With harmonic transition-state theory on r2SCAN+rVV10//rev-vdW-DF2, we obtain for the reaction Ru(C6H6)(tmm)* → Ru(cyclo[CCHCHCHCHCH])(tmm)* + H* on Ru(0001) precovered with 7.5 NH per nm² (1.59 nm² cell, tmm: trimethylenemethane) (remark: the same calculation in rev-vdW-DF2 missed its lab check on clean surfaces' barriers; the layer has a lower arrangement that the search missed; the barrier may be too high, as the path starts above the reactants' lowest state; any barrier to entering the layer is left out; may be too fast, as any rise to the separated fragments isn't counted) a log10 γ (reaction probability per gas-phase collision with the surface, no blocking by the layer, 300 °C) of 0.0.
Calculations on the elementary step *N2H4 → 2 *NH2 on Mo(110) in the presence of 1.8 preadsorbed CH2CHCHCH2 species per nm² (A = 1.12 nm²) with harmonic transition-state theory on optB88-vdW//rev-vdW-DF2 (remark: the same calculation in rev-vdW-DF2 missed its lab check on clean surfaces' barriers; the layer has a lower arrangement that the search missed; any barrier to entering the layer is left out) yield a log10 γ (reaction probability per gas-phase collision with the surface, no blocking by the layer, 300 °C) of 0.0.